Computed values

[PBEsol+DMFT] Ni2SnSb in P-6m2, +2.4% equibiaxial strain in (0001), other strain components zero: largest screened d-shell local moment in the paramagnetic phase = 0.066 Bohr magnetons, max. d-shell μ_inst = 0.975 Bohr magnetons, QP mass enhancement = 1.272